Calculated properties

r2SCAN predicts that the neutral C self-interstitial (C<sub>i</sub>) in ZrHf<sub>4</sub>CN<sub>4</sub> [I4mm, #107] (50-site supercell, all Δμ = 0 relative to the elemental phases) (remark: doubtful) has a formation energy E<sub>f</sub> of 4.1 eV.

PBEsol gives a neutral missing I atom (VI) (3-fold site) in vacancy-ordered double perovskite Rb<sub>2</sub>TeI<sub>6</sub> [P4/mnc, #128] (36-site supercell, all Δμ = 0 relative to the elemental phases) a formation energy E<sub>f</sub> of 1.3 eV.

HSE06 gives the neutral P self-interstitial (P<sub>i</sub>) in Ga<sub>8</sub>P<sub>3</sub>As<sub>2</sub>Sb<sub>3</sub> [P3m1, #156] (48-site supercell, all Δμ = 0 relative to the elemental phases) (remark: doubtful: it includes the strain energy of another functional's geometry) a formation energy E<sub>f</sub> of 2.3 eV.

HSE06 predicts that a neutral missing Si atom (VSi) in WHfSi [Pnma, #62] (24-site supercell, all Δμ = 0 relative to the elemental phases) (remark: doubtful: it includes the strain energy of another functional's geometry) has a formation energy E<sub>f</sub> of 4.1 eV.

r2SCAN predicts that a neutral Rh antisite on the Ir site (RhIr) in PtRhIr<sub>2</sub> [P4/mmm, #123] (32-site supercell, all Δμ = 0 relative to the elemental phases) has a formation energy E<sub>f</sub> of -0.2 eV.

PBEsol predicts that a neutral missing Ge atom (VGe) (site 3 of 9) in ordered Sn<sub>0.4375</sub>Ge<sub>0.5625</sub> [Cm, #8] (Sn-rich limit, 48-atom supercell) (remark: doubtful: a label or description may not fit the structure that was computed) has a formation energy E<sub>f</sub> of 0.3 eV.

r2SCAN predicts that a neutral Y antisite on the In site (YIn) (12-fold site) in In<sub>5</sub>FeY [P4/mmm, #123] (28-site supercell, all Δμ = 0 relative to the elemental phases) has a formation energy E<sub>f</sub> of 0.1 eV.

r2SCAN+D3(BJ) gives a neutral missing Se atom (VSe) (site 2 of 5) in GaIn<sub>7</sub>Se<sub>5</sub>S<sub>3</sub> [P3m1, #156] (48-site supercell, all Δμ = 0 relative to the elemental phases) a formation energy E<sub>f</sub> of 2.4 eV.

optB86b-vdW predicts that the neutral Sn self-interstitial (Sn<sub>i</sub>) in SnCl<sub>2</sub> [C2/m, #12] (Cl-rich limit, 27-atom supercell) (remark: doubtful: it includes the strain energy of another functional's geometry) has a formation energy E<sub>f</sub> of 4.8 eV.

LDA predicts that a neutral C interstitial (C<sub>i</sub>) in Al<sub>5</sub>Ni<sub>2</sub>Ti [I4/mmm, #139] (32-site supercell, all Δμ = 0 relative to the elemental phases) (remark: doubtful: it includes the strain energy of another functional's geometry) has a formation energy E<sub>f</sub> of 0.4 eV.

MACE-MPA-0 (machine-learned potential) gives a neutral missing Co atom (VCo) (site 1 of 3) in Co<sub>9</sub>MoTi<sub>2</sub> [R3m, #160] (36-site supercell, all Δμ = 0 relative to the elemental phases) a formation energy E<sub>f</sub> of 1.6 eV.

PBEsol gives a neutral Ag-on-Pt antisite in PtPd2Ag3 [P-3m1] (36-atom cell, from the pure elements) a formation energy E<sub>f</sub> of -0.3 eV.

PBEsol predicts that a neutral Ti antisite on the Sn site (TiSn) in SnPt<sub>6</sub>Ti [P4/mmm, #123] (32-site supercell, all Δμ = 0 relative to the elemental phases) has a formation energy E<sub>f</sub> of -1.7 eV.

HSE06 predicts that a neutral missing Si atom (VSi) (site 2 of 3) in ZnRh<sub>3</sub>La<sub>2</sub>Si<sub>4</sub> [P-4m2, #115] (40-site supercell, all Δμ = 0 relative to the elemental phases) (remark: doubtful: it includes the strain energy of another functional's geometry) has a formation energy E<sub>f</sub> of 2.1 eV.

HSE06 predicts that a neutral As antisite on the Be site (AsBe) in BeSrAsH [P4/nmm, #129] (32-site supercell, all Δμ = 0 relative to the elemental phases) (remark: doubtful: it includes the strain energy of another functional's geometry) has a formation energy E<sub>f</sub> of 3.5 eV.

HSE06 predicts that a neutral Bi-on-Sc antisite in ScBiO3 [R-3] (30-atom cell, from the pure elements) (remark: doubtful: it includes the strain energy of another functional's geometry) has a formation energy E<sub>f</sub> of 6.8 eV.